First-principles data

compound, space group, case, method, remark, result
Sn4S7Te, No. 6, "neutral S(Sn) center (site 1 of 4), relative to the pure elements, supercell of 24 atoms", rev-vdW-DF2, doubtful: it includes the strain energy of another functional's geometry, E_form 1.98 eV
intermetallic Ti3In, -, "thin film exposing the (10-10) face, film thickness ~10 Å", hybrid DFT (HSE06), "doubtful: the cells may differ in a second way, such as a distortion that only some of them made, so their differences needn't come from the stated change", DOS within ~0.2 eV of E_F 0.823 states/eV per atom
TiNb2Mo, Fm-3m, -, DFT (r2SCAN), -, a-axis length 6.473 angstrom; density 8.073 g/cm^3; mean distance to the closest neighbouring atom 2.803 angstrom; shortest nearest-neighbor distance 2.803 angstrom
YAgSSe, No. 166, "(0001) face, 10.9 Å thick", DFT (r2SCAN), -, calculated minimum direct band gap 2.086 eV
magnesium lanthanum tin germanide Mg2LaSnGe, No. 107, -, DFT (r2SCAN), -, atomic volume 24.6 Å³/atom
ZrGeSi2O8, No. 6, -, MACE-MPA-0 (machine-learned potential), -, atomic volume 9.7 Å³/atom
intermetallic AgAl6, No. 166, "Li(Ag) center, substitution level 1/4", DFT (r2SCAN), -, a-axis length 2.852 angstrom; c-axis length 47.75 angstrom; mean dopant-site bond length (CN = 12) 2.829 angstrom; per-atom volume change ΔV/V_0 -0.664 %
intermetallic Fe4Pd4Ni5, -, "thin film exposing the (100) face, approximately 9 Å thick, indexed in the unit cell of the ordered structure", hybrid DFT (HSE06), -, net magnetization 1.42 Bohr magnetons per atom
HfZrCGe, No. 187, "neutral V(Zr) center, 32-atom simulation cell", hybrid DFT (HSE06), -, DOS within ~0.4 eV of E_F 0.247 states/eV per atom
intermetallic VNi3, No. 194, -, MACE-MPA-0 (machine-learned potential), -, bulk modulus 228 GPa
intermetallic Mg5MnPt6, No. 71, "(001) face, 12.4 Å thick", hybrid DFT (HSE06), -, calculated E_gap 0.00 eV
intermetallic Mg7In2Ga, No. 156, "neutral V(Mg) center (next to 3 Ga, 3 In and 8 Mg), 40-atom simulation cell", DFT-PBEsol, -, DOS within ~0.4 eV of E_F 0.361 states/eV per atom